Relaxed structures from a DFT study of the reaction N2O* → N2* + O* on Mo(110) precovered with 2.3 (Cp) per nm²

They can include metastable forms and reference structures, such as a clean host or a free molecule. Learned potentials proposed many of the starting structures, and made any amorphous part.

A slab (C20H20Mo100), relaxed in rev-vdW-DF2 with the first 50 atoms held:
140
Lattice="13.6343 0 0 -4.5448 12.8545 0 0 0 22.5" pbc="T T F"
Mo 0 0 6
Mo 2.727 0 6
Mo 5.454 0 6
Mo 8.181 0 6
Mo 10.907 0 6
Mo -0.909 2.571 6
Mo 1.818 2.571 6
Mo 4.545 2.571 6
Mo 7.272 2.571 6
Mo 9.998 2.571 6
Mo -1.818 5.142 6
Mo 0.909 5.142 6
Mo 3.636 5.142 6
Mo 6.363 5.142 6
Mo 9.089 5.142 6
Mo -2.727 7.713 6
Mo 0 7.713 6
Mo 2.727 7.713 6
Mo 5.454 7.713 6
Mo 8.181 7.713 6
Mo -3.636 10.284 6
Mo -0.909 10.284 6
Mo 1.818 10.284 6
Mo 4.545 10.284 6
Mo 7.272 10.284 6
Mo 0.909 1.286 8.226
Mo 3.636 1.286 8.226
Mo 6.363 1.286 8.226
Mo 9.089 1.286 8.226
Mo 11.816 1.286 8.226
Mo 0 3.856 8.226
Mo 2.727 3.856 8.226
Mo 5.454 3.856 8.226
Mo 8.181 3.856 8.226
Mo 10.907 3.856 8.226
Mo -0.909 6.427 8.226
Mo 1.818 6.427 8.226
Mo 4.545 6.427 8.226
Mo 7.272 6.427 8.226
Mo 9.999 6.427 8.226
Mo -1.818 8.998 8.226
Mo 0.909 8.998 8.226
Mo 3.636 8.998 8.226
Mo 6.363 8.998 8.226
Mo 9.089 8.998 8.226
Mo -2.727 11.569 8.226
Mo 0 11.569 8.226
Mo 2.727 11.569 8.226
Mo 5.454 11.569 8.226
Mo 8.181 11.569 8.226
Mo 5.449 0.031 10.435
Mo 1.794 2.561 10.444
Mo 7.267 2.559 10.435
Mo 3.634 5.159 10.439
Mo 9.104 5.154 10.445
Mo -2.724 7.723 10.406
Mo -0.893 10.297 10.436
Mo 1.818 10.296 10.445
Mo 7.252 10.285 10.424
Mo 9.096 12.828 10.427
Mo 2.729 0.007 10.454
Mo 10.93 0 10.463
Mo 4.526 2.592 10.479
Mo 9.979 2.585 10.459
Mo 12.706 2.567 10.469
Mo -1.8 5.138 10.466
Mo 0.925 5.127 10.458
Mo 6.375 5.128 10.475
Mo -0.017 7.718 10.467
Mo 2.708 7.73 10.471
Mo 5.453 7.696 10.458
Mo 8.162 7.718 10.458
Mo 4.554 10.27 10.452
Mo 9.996 10.286 10.479
Mo 3.647 12.842 10.466
Mo 11.772 1.305 12.544
Mo 5.45 3.861 12.543
Mo -0.873 6.393 12.543
Mo 9.085 8.991 12.527
Mo 0.921 1.292 12.595
Mo 6.344 1.283 12.561
Mo 9.086 1.255 12.558
Mo 4.539 6.431 12.566
Mo 9.967 6.398 12.587
Mo 1.807 6.458 12.556
Mo 3.595 9.022 12.575
Mo -2.689 11.549 12.65
Mo -0.009 11.563 12.607
Mo 2.738 11.557 12.57
Mo 3.604 1.326 12.667
Mo 0.001 3.814 12.711
Mo 8.159 3.809 12.704
Mo 2.733 3.894 12.716
Mo 10.9 3.893 12.713
Mo 7.307 6.412 12.688
Mo -1.838 8.967 12.679
Mo 0.901 9.047 12.716
Mo 6.346 8.988 12.702
Mo 5.439 11.56 12.68
Mo 8.164 11.552 12.708
C 0.743 2.42 14.648
C 10.094 5.325 14.641
C 8.843 6.17 14.637
C 8.082 9.819 14.637
C 0.173 10.388 14.646
C 1.961 1.541 14.655
C -0.353 9.006 14.749
C -2.213 10.419 14.734
C -1.023 11.297 14.65
C 3.129 2.449 14.76
C 1.236 3.815 14.759
C 9.64 3.916 14.755
C 7.705 5.225 14.755
C 6.744 9.231 14.839
C 5.82 10.365 14.785
C 6.609 11.607 14.79
C 8.208 3.884 14.944
C -1.79 9.048 14.918
H 8.978 9.245 14.928
C 8.029 11.271 14.865
C 2.67 3.804 14.953
H -0.124 2.106 15.237
H 4.096 2.128 15.164
H 10.273 3.124 15.169
H 0.628 4.626 15.17
H 6.735 5.517 15.169
H 0.233 8.183 15.168
H 4.824 10.314 15.225
H 1.048 10.678 15.233
H -3.155 10.768 15.162
H 6.221 12.536 15.211
H 1.932 0.635 15.268
H 10.94 5.661 15.251
H 8.839 7.075 15.252
H -0.976 12.193 15.276
H 7.664 3.076 15.429
H 3.236 4.593 15.445
H -2.373 8.277 15.421
H 6.566 8.366 15.48
H 8.727 11.832 15.491
